Crystal, Space group, Functional, Average spin-splitting energy ΔE at EF in PBE [meV]
TaMo2S6, Cm, PBE with spin-orbit coupling, 121
niobium molybdenum telluride NbMoTe₄, Cm, PBE with spin-orbit coupling, 106